{"formula": "4H-SiC", "case": "vacancy on the Si sublattice neighboring As replacing Si (VSi–AsSi), 4H polytype, charge -1, spin 1, on the quasi-cubic site of Si and the quasi-cubic site of Si, about C1 symmetry, nucleus: C with 3 Si at 1.83 to 1.84 Å, with the most spin", "xc": "r²SCAN on HSE06 geometries", "remark": "in a test radical the isotropic part was over 25% off the all-electron value", "isotropic ¹³C hyperfine coupling a [MHz]": 82.1, "axial ¹³C hyperfine coupling b (A∥ = a + 2b) [MHz]": 29.5}